Calculated properties

Task: estimate the evGW0@r2SCAN result for Al2BiLaO6 (P-3m1, trigonal).
Answer: theoretical smallest direct gap 4.113 eV and median energy of the optical transitions 9.716 eV

Q: What does SG4 give for C6H4Br2S (P2_1/c, monoclinic) (pressure: 1.5 GPa)?
A: The theoretical smallest direct gap is 2.579 eV.

Q: What does DFT (PBEsol) give for PtZnF6 (P-31c, trigonal)?
A: The theoretical smallest direct gap is 2.091 eV.

Q: What does B1WC give for As2O3 (P6_3mc, hexagonal) (pressure: 12 GPa)?
A: The theoretical smallest direct gap is 2.420 eV and the median energy of the optical transitions is 6.508 eV.
Experimentally, As2O3 (monoclinic, P21/c) at ambient pressure has a band gap of 4.0 eV.

Task: estimate the DFT (r2SCAN) result for ordered Ga2.5Al0.5BN4 (P3m1, trigonal).
Answer: theoretical smallest direct gap 2.951 eV

Task: estimate the HISS result for AlCaCl5 (C2/c, monoclinic) (keeping the CaTiCl5 lattice).
Answer: theoretical smallest direct gap 5.719 eV

Q: What does hybrid DFT (HSE06) give for AlAgSe2O8 (C2/m, monoclinic) (pressure: 4 GPa)?
A: The theoretical smallest direct gap is 3.929 eV.

Q: What does r2SCANh give for SiF4 (C2/c, monoclinic)?
A: The theoretical smallest direct gap is 10.07 eV.

Q: What does hybrid DFT (HSE06) give for MgS (P3m1, trigonal)?
A: The theoretical smallest direct gap is 4.544 eV.

Task: estimate the r2SCAN+D3(BJ) result for C6H14Te5 (C2) (at 3 GPa).
Answer: theoretical smallest direct gap 2.348 eV

Q: What does HISS give for CIN (Pmmn, orthorhombic)?
A: The theoretical smallest direct gap is 5.480 eV.

Task: estimate the DFT-LDA result for a sheet of SnGeS3 (+1% biaxial strain in its plane).
Answer: theoretical smallest direct gap 2.002 eV

Q: What does DFT (PBEsol) give for Sc3LaO6 (Imm2, orthorhombic) (-0.5% (010) biaxial strain)?
A: The theoretical smallest direct gap is 3.587 eV.

Task: estimate the hybrid DFT (HSE06) result for CdCu2SiS2Se2 (C2, monoclinic) (shear strain of +2.25% between the [100] and [010] directions).
Answer: theoretical smallest direct gap 1.877 eV, hole mass (harmonic mean over directions) 0.448 m_e, energy relative to the unstrained cell 1.285 meV/atom and shear stress 0.870 GPa

Task: estimate the GW (G0W0@r2SCAN) result for ordered Mg0.6Hg0.2Zn0.2S (R3m, rhombohedral).
Answer: theoretical smallest direct gap 2.449 eV

Task: estimate the HSE06+D3 result for C12H8N2O4 (P-1, triclinic) (pressure: 1 GPa).
Answer: theoretical smallest direct gap 3.537 eV and hole mass (harmonic mean over directions) 3.801 m_e

Q: What does hybrid DFT (HSE06) give for SrNS4 (P-1)?
A: The theoretical smallest direct gap is 1.349 eV.

Task: estimate the DFT (PBEsol) result for Sc2GeO5 (C2/c, monoclinic) (-2% uniaxial deformation along [010]).
Answer: theoretical smallest direct gap 4.312 eV

Q: What does r2SCAN+D3(BJ) give for C2H4N2S2 (P2_1/c, monoclinic) (pressure: 4 GPa)?
A: The theoretical smallest direct gap is 2.412 eV.

Task: estimate the evGW0@r2SCAN result for K2TaNbO6 (Cm) (+2% uniaxial strain along [001]).
Answer: theoretical smallest direct gap 4.423 eV

Task: estimate the DFT (PBEsol) result for Hf7Pb2O16 (R-3, rhombohedral).
Answer: theoretical smallest direct gap 3.688 eV

Q: What does PBE0@PBE give for KAsHf2O6 (Amm2)?
A: The theoretical smallest direct gap is 5.991 eV.

Q: What does HSE12s give for PtZnLu2O6 (C2/m, monoclinic) (keeping the La2ZnPtO6 lattice)?
A: The theoretical smallest direct gap is 3.551 eV.

Q: What does HISS give for Bi2CdO4 (C2/m, monoclinic)?
A: The theoretical smallest direct gap is 3.545 eV and the hole mass (harmonic mean over directions) is 0.931 m_e.